ωB97M-V/SMD//B3LYP-D4 with no outer waters gives [Fe(CN)(H2O)5]2+ in water (octahedral, sextet, ligand bound by 1 C; ligand, in any protonation state: cyanide) a Wiberg bond order of the Fe–C bond to the ligand of 0.43, a WBI_min(Fe–OH2) of 0.20 and a largest Fe–O(water) Wiberg bond index of 0.25.